First-principles data

crystal	symmetry	theory	result	experiment
NiAs-type baria	-	hybrid DFT (HSE06)	calculated minimum vertical band gap 3.721 eV	BaO (NaCl type, Fm-3m): smallest direct gap 3.98 eV (single crystal, 2 K, direct gap at X point)
Heusler GeMnRh2	-	DFT (r2SCAN)	mass per unit volume 10.07 g/cm³; mean nearest-neighbor separation 2.614 Å; lattice parameter a 6.036 Å; mean distance d_avg of the 8 nearest atoms from the Ge site 2.614 Å	a = 6.04 Å (L2_1 Heusler, X-ray powder diffraction)
MgZrN2	I41/amd	hybrid DFT (HSE06)	atomic volume 11.3 Å^3/atom	-
intermetallic IrNiCu4	P4/mmm	DFT-PBEsol	DOS near EF (about ±0.2 eV) 0.800 states/eV per atom; Voigt–Reuss–Hill shear modulus 70.80 GPa; Young's modulus (Voigt–Reuss–Hill average) 190.6 GPa; second-order elastic constant C11 303.7 GPa; second-order elastic constant C12 153.4 GPa; second-order elastic constant C13 184.7 GPa	-